{"compound": "ZrN", "space_group": "#225", "system": "unsupported (110) film with a thickness of 1.13 nm, made, 7-layer slab at 300 K, current in the [11̄0] direction", "method": "PBEsol on rescaled r2SCAN geometries", "remark": "not checked against measurements", "conductance per unit width in the ballistic limit (Fermi energy shifted by -0.2 eV) [G₀/nm]": 10.2, "conductance per unit width in the ballistic limit (Fermi energy shifted by -0.1 eV) [G₀/nm]": 11.1, "conductance per unit width in the ballistic limit (Fermi energy shifted by +0.1 eV) [G₀/nm]": 12.2, "conductance per unit width in the ballistic limit (Fermi energy shifted by +0.2 eV) [G₀/nm]": 12.1}
{"compound": "a free-standing (011) film of 8 cation layers cut from non-polar orthorhombic (Pbcn) HfO2", "system": "indexed on a 4.9 × 5.7 × 5.2 Å cell, with 2 H2O taken up on each face per 38 Å² cell", "method": "r2SCAN+rVV10", "remark": "the same calculation in HSE06 missed its lab check; sensitive to the arrangement of H; the k-mesh can miss a band edge", "depth of the bulk valence band maximum below the higher of the two surface vacuum levels [eV]": 7.58, "ionisation potential from the bulk valence band maximum at the lower-vacuum-level face [eV]": 7.55}